Computed values

Compound; Symmetry; System; Method; Remark; A_iso(¹⁷⁷Hf) [MHz]; ¹⁷⁷Hf dipolar HFC A_dip (A∥ = A_iso + 2A_dip) [MHz]
monoclinic HfO₂; P2₁/c; Ca–N defect pair (Ca_{Hf}–N_{O}), charge +2, spin 1/2, on the O site with 3 Hf at a mean 2.08 Å, about C1 symmetry, nucleus: Hf with 6 O at 2.01 to 2.24 Å, 3.14 Å from the atom with the most spin; PBEsol on HSE06 geometries; the isotropic part lacks core polarization; 20.9; 2.88